First-principles data

Calculations on Al-doped 4H-SiC (P6₃mc, 1.3×10²¹ cm⁻³, 2.78% of C sites substituted) (ordered neutral k-site dopants, 4 Si neighbors, undoped-host lattice (r2SCAN), site sym. 3m, w/o SOC) with TASK on r2SCAN geometries (remark: not checked against measurements; another form is close in energy, and other methods may prefer it) yield a calculated mean energy of the lowest majority-spin impurity band in the gap (above the valence band edge) of 0.80 eV, a calculated bottom of the lowest majority-spin impurity band in the gap (above the valence band edge) of 0.49 eV, a calculated top of the lowest majority-spin impurity band in the gap (above the valence band edge) of 1.23 eV, a filling of the lowest majority-spin impurity band in the gap of 100 %, a share on Al of the lowest majority-spin impurity band in the gap of 21 % and a share on Al's neighbors of the lowest majority-spin impurity band in the gap of 33 %.

With TASK on r2SCAN geometries, we obtain for Ga-doped 4H-SiC (P6₃mc, 1.3×10²¹ cm⁻³, 2.78% of C sites substituted) (periodic neutral impurity centers of 3m symmetry, hexagonal site with a first shell of 4 Si, pristine r2SCAN lattice vectors, non-SOC calculation) (remark: not checked against measurements; another form is close in energy, and other methods may prefer it; the valence band edge is ill-defined) a calculated mean energy of the lowest majority-spin impurity band in the gap (above the valence band edge) of 0.44 eV, a calculated bottom of the lowest majority-spin impurity band in the gap (above the valence band edge) of 0.15 eV, a calculated top of the lowest majority-spin impurity band in the gap (above the valence band edge) of 0.59 eV, a filling of the lowest majority-spin impurity band in the gap of 100 %, a share on Ga of the lowest majority-spin impurity band in the gap of 32 % and a share on Ga's neighbors of the lowest majority-spin impurity band in the gap of 26 %.

Calculations on SnO₂ (P42/mnm) doped on the Sn site at an atomic ratio Mo/(Mo+Sn) of 6.25% (1.7×10²¹ cm⁻³) (periodically doped with neutral impurities, r2SCAN cell parameters from before doping, excluding SOC) with TASK on r2SCAN geometries (remark: not checked against measurements) yield a calculated mean energy of the lowest majority-spin impurity band in the gap (above the valence band edge) of 1.57 eV, a calculated bottom of the lowest majority-spin impurity band in the gap (above the valence band edge) of 1.50 eV, a calculated top of the lowest majority-spin impurity band in the gap (above the valence band edge) of 1.63 eV, a filling of the lowest majority-spin impurity band in the gap of 100 %, a share on Mo of the lowest majority-spin impurity band in the gap of 77 % and a share on Mo's neighbors of the lowest majority-spin impurity band in the gap of 8 %.

Calculations on In-doped 4H-SiC (P6₃mc, 3.0×10²¹ cm⁻³, 6.25% of C sites substituted) (periodic neutral impurity centers of 3m symmetry, hexagonal site with a first shell of 4 Si, pristine r2SCAN lattice vectors, non-SOC calculation) with TASK on r2SCAN geometries (remark: not checked against measurements; another form is close in energy, and other methods may prefer it) yield a calculated mean energy of the lowest majority-spin impurity band in the gap (above the valence band edge) of 0.38 eV, a calculated bottom of the lowest majority-spin impurity band in the gap (above the valence band edge) of -0.07 eV, a calculated top of the lowest majority-spin impurity band in the gap (above the valence band edge) of 0.74 eV, a filling of the lowest majority-spin impurity band in the gap of 100 %, a share on In of the lowest majority-spin impurity band in the gap of 18 % and a share on In's neighbors of the lowest majority-spin impurity band in the gap of 28 %.

With r2SCAN, we obtain for β-Ga2O3 (C2/m) with Mo on 8.33% of the Ga sites (3.2×10²¹ cm⁻³) (periodic array of neutral dopants, site beside 6 O, at the undoped r2SCAN lattice, no spin-orbit coupling) (remark: not checked against measurements) a calculated mean energy of the lowest majority-spin impurity band in the gap (above the valence band edge) of 2.36 eV, a calculated bottom of the lowest majority-spin impurity band in the gap (above the valence band edge) of 2.21 eV, a calculated top of the lowest majority-spin impurity band in the gap (above the valence band edge) of 2.47 eV, a filling of the lowest majority-spin impurity band in the gap of 100 %, a share on Mo of the lowest majority-spin impurity band in the gap of 82 % and a share on Mo's neighbors of the lowest majority-spin impurity band in the gap of 9 %.

With LAK on r2SCAN geometries, we obtain for Bi-doped 4H-SiC (P6₃mc, 1.3×10²¹ cm⁻³, 2.78% of C sites substituted) (periodic neutral impurity centers of 3m symmetry, hexagonal site with a first shell of 4 Si, pristine r2SCAN lattice vectors, non-SOC calculation) (remark: not checked against measurements; another form is close in energy, and other methods may prefer it; its carriers are neither clearly free nor bound; the valence band edge is ill-defined) a calculated mean energy of the lowest majority-spin impurity band in the gap (above the valence band edge) of 0.31 eV, a calculated bottom of the lowest majority-spin impurity band in the gap (above the valence band edge) of 0.05 eV, a calculated top of the lowest majority-spin impurity band in the gap (above the valence band edge) of 1.00 eV, a filling of the lowest majority-spin impurity band in the gap of 100 %, a share on Bi of the lowest majority-spin impurity band in the gap of 29 % and a share on Bi's neighbors of the lowest majority-spin impurity band in the gap of 15 %.

Calculations on SiC (polytype 3C, space group F-43m, dopant Ga, C-site dopant occupancy 3.12%, concentration 1.5×10²¹ cm⁻³) (periodically doped with neutral impurities, r2SCAN cell parameters from before doping, excluding SOC) with LAK on r2SCAN geometries (remark: not checked against measurements; the valence band edge is ill-defined) yield a calculated mean energy of the lowest majority-spin impurity band in the gap (above the valence band edge) of 0.61 eV, a calculated bottom of the lowest majority-spin impurity band in the gap (above the valence band edge) of 0.43 eV, a calculated top of the lowest majority-spin impurity band in the gap (above the valence band edge) of 1.08 eV, a filling of the lowest majority-spin impurity band in the gap of 100 %, a share on Ga of the lowest majority-spin impurity band in the gap of 31 % and a share on Ga's neighbors of the lowest majority-spin impurity band in the gap of 26 %.